Computed values

Crystal; Case; Functional; Remark; Length of the new H-Hf bond in the product [Å]
non-crystalline HfO2 with 6.7 surface OH groups per square nanometer; "reaction C5H7O2* + H2 → Hacac + H* at a full inhibitor layer of acetylacetone (enol) (bound by Hacac + OH* → C5H7O2* + H2O; 3.3 per nm²), supercell area of 1.19 nm²"; r2SCAN+rVV10; one patch of a glass that a learned potential made; 2.34